DFT results

Calculations on ε-InNi (P6/mmm) with r²SCAN + Boltzmann transport with electron-phonon scattering (remark: this method missed its lab check) yield a ρ_ph along the a axis at 295 K of 24.5 μΩ·cm, an electrical resistivity due to phonon scattering at 295 K, current along c of 3.46 μΩ·cm, a resistivity due to phonon scattering at T = 295 K (1/σ_avg, with σ averaged over directions) of 8.09 μΩ·cm and an electron mean free path at 295 K, ρλ/ρ_ph of 14.7 nm. With HSE06 on r²SCAN geometries, we obtain for the extrinsic stacking fault on (111) in BAs (F-43m) (repeated every 53 Å) a calculated bandgap of the fault-free crystal of 1.827 eV. Calculations on the reaction [C4H10O3P]* + Mo(cht)(CO)3 → [C4H10O3P]Mo(cht)(CO)2* + CO (Mo(cht)(CO)3 = tricarbonyl(cycloheptatriene)molybdenum) at a full inhibitor layer of butylphosphonic acid (bound by BuPO3H2 + OH* → PC4H10O3* + H2O; 3.4 per nm²) on OH-terminated amorphous SiO₂ (4.1 OH nm⁻²) (in-plane cell area 1.45 nm², pressure of the gas 10 Pa) with transition-state theory on HSE06-D3(BJ)//r²SCAN+rVV10 (remark: not checked against measurements; one patch of a glass that a learned potential made; the separated products may be too high; the slab has a lower form; with estimated vibrations) yield an Arrhenius activation energy for product desorption into the gas phase at 250 °C of 0.77 eV and a log10 k in s⁻¹ for the product desorption step at 250 °C of 7.7. With scalar-relativistic PBE0, we obtain for a free pair of neutral oxygen and magnesium atoms (lowest state found, impact parameter b = 0, vs. E_cm) (remark: not checked against measurements) a distance of closest approach at 1000 eV of 0.3027 Å and a distance of closest approach at 3000 eV of 0.1723 Å. With ωB97M-V/C-PCM//B3LYP-D4, we obtain for Sn–O bond cleavage in Sn(OH)₃-OSn(OH)₃ (a cluster model of SnO₂) by HF₂⁻ in aqueous solution (extra explicit waters: 3, etchant: 1 M, path: new group binds to the metal first) (remark: this method missed its lab check; includes the metal's uptake of water; the metal may hold too few waters; forms with a further bridge, which can be much lower, were left out) a ΔG of the reactant complex vs. separated reactants (25 °C) of -61.0 kJ/mol, a ΔG at 25 °C from the separated reactants to the first transition state (Sn–F bond formation with hydrogen transfer) of -52.9 kJ/mol, a ΔG of the first intermediate (bond unbroken, new non-aqua ligand on the metal) vs. separated reactants at 25 °C of -102.9 kJ/mol, a free energy of the Sn–F bond-forming/H-transfer transition state TS2 at 25 °C relative to the reactants at infinite separation of -65.9 kJ/mol, a Gibbs free energy change at 25 °C from the separated reactants to the second intermediate, with the bond intact and a new non-water ligand on the metal center of -143.5 kJ/mol and a ΔG(TS3, Sn–O cleavage) vs. separated reactants at 25 °C of -89.7 kJ/mol. Calculations on the gas-phase electron-impact dissociative ionization Ca(allyl) + e⁻ → allyl⁺ + Ca + 2e⁻ with ωB97M-V//ωB97X-D3(BJ) (remark: not checked against measurements) yield a thermodynamic threshold energy at 0 K of 9.43 eV. With rev-vdW-DF2, we obtain for the band of the bend of SiH bonded to Cl and two Si (the higher in wavenumber of 2 such; one mode per cell) at the reacting site before the step Cl* + H* → HCl(g) (with both atoms from the first of two neighbouring top atoms that aren't dimerised (SiH-Cl and SiH-H); each site atom also has an outer H) on Si(001)-(2×1) surface terminated with hydrogen except at the reaction site (slab model with a cell area of 2.4 nm²) a harm. freq. of 736 cm-1. Calculations on an O atom (neighbours In at 2.06 Å (which has 5 O), In at 2.08 Å (6 O), In at 2.12 Å (6 O); 2.97 Å from the defect) at an O vacancy holding one H (charge -1; as H on metal; the missing O was bonded to 3 In and 1 Zn; nearest metals Zn at 1.6 Å, In at 2.1 Å, In at 2.2 Å, In at 3.6 Å and In at 3.7 Å) in amorphous oxide with a metal composition of In:Ga:Zn = 4:1:1 with LAK ΔSCF on r²SCAN geometries (remark: not checked against measurements; a learned potential made the glass; it may ionize in a larger cell; metals trap two of the electrons, and in HSE06 such forms are almost never as stable as charge +1; includes a lasting rearrangement of the glass; without the cell's charged background, about 0.2 eV higher per unit of positive charge) yield an O 1s XPS binding energy shift vs. the mean over O atoms in the defect-free film of -0.50 eV. With r²SCAN-D4//ωB97X-D3(BJ), we obtain for the gas-phase dissociative electron attachment e⁻ + SiF3(NEtMe) → SiF3⁻ + NEtMe (remark: not checked against measurements) a thermodynamic threshold energy at 0 K of 1.99 eV. Calculations on the N_O defect in amorphous InGaZnO₄ (O site, original bond lengths 1.91 Å (Ga) and 2.14, 2.26, 2.33 Å (In), Fermi energy at the CBM, relative to ½N₂ and ½O₂) with r²SCAN (remark: a learned potential made the glass; not checked against measurements, and a related check on crystals missed; one site in one model) yield a ΔE_f (charge -1) of 4.28 eV. Calculations on substitutional C on the O site (C(O)) in m-hafnium oxide (O site type: 3 × Hf at mean 2.08 Å, spin polarization 0 μB at q = +4 and 1 μB at q = +3, metastable minimum used for q = +3) with DD-r²SCAN (remark: it has rearranged away from the named sites; such values missed their lab check) yield a vertical luminescence energy for conduction-band electron capture, initial defect charge +4 of 2.02 eV and a Franck-Condon photoionization energy for electron release from charge +3 of 4.85 eV. With r²SCAN on r²SCAN+rVV10 geometries, we obtain for a C atom (bonded to 2 F, and to Si and Co of the surface) of intact adsorbed CF2 on adsorbate-free CoSi₂(111) cut to expose an intact Si-Co-Si sandwich layer (adsorption density 0.91 nm⁻²) (remark: at best metastable, as a reacted form is lower) an initial-state Bader charge of C (no core hole) of 0.56 e, a C Bader charge (core-hole state, incl. hole charge) of 0.02 e and a number of electrons gained by the adsorbate on core-hole formation from Bader analysis, which overestimates the charge transfer of 0.95. Calculations on an S atom (in C2H5S; bonded to C, and to Ga of the surface) of reacted EtSH (split into C2H5S (on Ga) and H (on N)) on pristine GaN(101̄0) (adsorption density 1.01 nm⁻²) with PBEsol ΔSCF on r²SCAN+rVV10 geometries (remark: its lab check passed, but had no case like this; other products may be lower) yield an E_B(S 2p3/2) (adsorbate-free surface E_vac = 0, calibrated to one experimental line) of 166.64 eV. With rev-vdW-DF2, we obtain for atomic Zn adsorbed on Mo(110) precovered with 14.3 Zn per nm² (1.12 nm² cell) a net adsorbate charge (Bader partitioning of the electron density) of 0.01 e, a work function shift upon adsorption of -0.18 eV and a highest adsorbate normal-mode frequency (harmonic approximation) of 104 cm-1. Calculations on H_i defect in amorphous Ga-Zn oxide, cation ratio Ga:Zn = 1:2 (Δμ = 0 relative to ½H₂, E_F = CBM, sample 4 with 156 atoms) with HSE06 (remark: a learned potential made the glass; the activation energy is too high, to judge by measurements) yield a sum of the lowest formation energy and the long-range migration barrier, charge +1 of 0.70 eV. Calculations on an O atom (in CO; bonded to C) of reacted Mo(CO)6 (split into C5MoO5 (on Ni and Si) and CO (on Ni)) on NiSi(010) (clean surface, Pnma indexing, b = shortest axis) (adsorption density 0.89 nm⁻²) with r²SCAN+rVV10 (remark: the thin slab distorts; the surface is metastable, as it has a lower form; other products may be lower) yield an O–C bond length of 1.14 Å and a vertical offset Δz from the highest non-H atom of the pre-adsorption surface of 3.1 Å.